First-principles data

Bi₂S₃, 2D slab
functional: DFT-HSE06
ionization potential: 6.92 eV